Simulation summary

Calculations on Br diffusing interstitially in nickel silicide Ni<sub>3</sub>Si (Pm-3m, No. 221) (at rest Br takes a site of Si and pushes that atom out, under 1 bar each of HBr and H2, as if the solution stayed dilute and no compound formed) with PBEsol + harmonic transition-state theory on rescaled r2SCAN geometries and vibrations (remark: not checked against measurements; the small cell strains the interstitial, raising its energy; the small cell strains the saddle, raising its energy; one saddle of the network is mostly a move of host atoms, with an assumed prefactor; reaching this path from the most stable site may cost more) yield a log10 permeability in atoms/(m·s) at 100 °C of -97.9, a log10 permeability in atoms/(m·s) at 400 °C of -46.7 and a log10 permeability in atoms/(m·s) at 800 °C of -22.9.
With PBEsol + harmonic transition-state theory on rescaled r2SCAN geometries and vibrations, we obtain for O diffusing interstitially in molybdenum carbide Mo<sub>2</sub>C (Pbcn, No. 60) (in the fastest direction, along [001], under 1 bar each of H2O and H2, as if the solution stayed dilute and no compound formed) (remark: not checked against measurements; the lowest interstitial has a host atom off its site, which may take a high barrier to reach; in the undisturbed crystal it would dissolve less, bind to vacancies more strongly and perhaps move faster; reaching this path from the most stable site may cost more) a log10 permeability in atoms/(m·s) at 100 °C of -20.1, a log10 permeability in atoms/(m·s) at 400 °C of -2.3 and a log10 permeability in atoms/(m·s) at 800 °C of 6.1.
Calculations on F diffusing interstitially in Co (P6<sub>3</sub>/mmc, No. 194) (ferromagnetic, under 1 bar of F2, as if the solution stayed dilute and no compound formed) with r2SCAN + harmonic transition-state theory on rescaled RPBE geometries and vibrations (remark: not checked against measurements; this functional tends to overestimate metals' moments) yield a log10 permeability in atoms/(m·s) at 100 °C of -0.7, a log10 permeability in atoms/(m·s) at 400 °C of 7.7 and a log10 permeability in atoms/(m·s) at 800 °C of 11.7.
With PBEsol + harmonic transition-state theory on rescaled r2SCAN geometries and vibrations, we obtain for C migration by the interstitial mechanism in RuTi (Pm-3m) (under 1 bar each of CH4 and H2, as if the solution stayed dilute and no compound formed) (remark: not checked against measurements) a log10 permeability in atoms/(m·s) at 100 °C of -28.2, a log10 permeability in atoms/(m·s) at 400 °C of -3.2 and a log10 permeability in atoms/(m·s) at 800 °C of 8.6.
With PBEsol + harmonic transition-state theory on rescaled r2SCAN geometries and vibrations, we obtain for Cl diffusing interstitially in PtAl<sub>2</sub> intermetallic (Fm-3m, No. 225) (at rest Cl takes a site of Pt and pushes that atom out, under 1 bar of Cl2, as if the solution stayed dilute and no compound formed) (remark: not checked against measurements; the lowest interstitial has a host atom off its site, which may take a high barrier to reach; in the undisturbed crystal it would dissolve less, bind to vacancies much more strongly and perhaps move faster; an unconverged hop may be higher; reaching this path from the most stable site may cost more) a log10 permeability in atoms/(m·s) at 100 °C of -15.1, a log10 permeability in atoms/(m·s) at 400 °C of -0.2 and a log10 permeability in atoms/(m·s) at 800 °C of 6.8.
With r2SCAN + harmonic transition-state theory, we obtain for N diffusing interstitially in Ni<sub>3</sub>Al intermetallic (Pm-3m, No. 221) (under 1 bar of N2, as if the solution stayed dilute and no compound formed) (remark: not checked against measurements; run without spin, though r2SCAN would give the crystal moments) a log10 permeability in atoms/(m·s) at 400 °C of 3.1 and a log10 permeability in atoms/(m·s) at 800 °C of 8.9.
With RPBE + harmonic transition-state theory on rescaled r2SCAN geometries and vibrations, we obtain for Cl diffusing interstitially in rhodium silicide RhSi (Pnma, No. 62) (at rest Cl takes a site of Si and pushes that atom out, in the fastest direction, along [010], under 1 bar of Cl2, as if the solution stayed dilute and no compound formed) (remark: not checked against measurements; the small cell strains the saddle, raising its energy; one hop wasn't confirmed by a DFT saddle, so a barrier may be higher) a log10 permeability in atoms/(m·s) at 100 °C of -66.0, a log10 permeability in atoms/(m·s) at 400 °C of -28.7 and a log10 permeability in atoms/(m·s) at 800 °C of -11.4.
Calculations on S diffusing interstitially in molybdenum silicide MoSi<sub>2</sub> (I4/mmm, No. 139) (in the fastest direction, within the (001) plane, under 1 bar each of H2S and H2, as if the solution stayed dilute and no compound formed) with r2SCAN+rVV10 + harmonic transition-state theory on rescaled r2SCAN geometries and vibrations (remark: not checked against measurements) yield a log10 permeability in atoms/(m·s) at 100 °C of -83.5, a log10 permeability in atoms/(m·s) at 400 °C of -37.6 and a log10 permeability in atoms/(m·s) at 800 °C of -16.2.
With RPBE + harmonic transition-state theory on rescaled r2SCAN geometries and vibrations, we obtain for I diffusing interstitially in Al (Fm-3m, No. 225) (at rest I takes a site of Al and pushes that atom out, under 1 bar each of HI and H2, as if the solution stayed dilute and no compound formed) (remark: not checked against measurements; the small cell strains the interstitial, raising its energy; the small cell strains the saddle, raising its energy; one saddle of the network is mostly a move of host atoms, with an assumed prefactor; a lower path may have been missed; reaching this path from the most stable site may cost more) a log10 permeability in atoms/(m·s) at 100 °C of -74.3, a log10 permeability in atoms/(m·s) at 400 °C of -33.7 and a log10 permeability in atoms/(m·s) at 800 °C of -14.8.
Calculations on B diffusing interstitially in titanium aluminum nitride Ti<sub>2</sub>AlN (P6<sub>3</sub>/mmc, No. 194) (in the fastest direction, within the (001) plane, under 1 bar each of B2H6 and H2, as if the solution stayed dilute and no compound formed) with RPBE + harmonic transition-state theory on rescaled r2SCAN geometries and vibrations (remark: not checked against measurements; beyond the dilute limit, so only a formal value) yield a log10 permeability in atoms/(m·s) at 800 °C of 18.5.
Calculations on Ar diffusing interstitially in titanium silicide Ti<sub>5</sub>Si<sub>3</sub> (P6<sub>3</sub>/mcm, No. 193) (in the fastest direction, along [001], under 1 bar of Ar, as if the solution stayed dilute and no compound formed) with PBEsol + harmonic transition-state theory on rescaled r2SCAN geometries and vibrations (remark: not checked against measurements; one saddle of the network is mostly a move of host atoms, with an assumed prefactor) yield a log10 permeability in atoms/(m·s) at 100 °C of -74.1, a log10 permeability in atoms/(m·s) at 400 °C of -34.6 and a log10 permeability in atoms/(m·s) at 800 °C of -16.3.
Calculations on P diffusing interstitially in zirconium silicide ZrSi<sub>2</sub> (Cmcm, No. 63) (at rest P takes a site of Si and pushes that atom out, in the fastest direction, along [100], under 1 bar each of PH3 and H2, as if the solution stayed dilute and no compound formed) with PBEsol + harmonic transition-state theory on rescaled r2SCAN geometries and vibrations (remark: not checked against measurements; one saddle of the network is mostly a move of host atoms, with an assumed prefactor; a lower path may have been missed) yield a log10 permeability in atoms/(m·s) at 100 °C of -27.6, a log10 permeability in atoms/(m·s) at 400 °C of -5.1 and a log10 permeability in atoms/(m·s) at 800 °C of 5.6.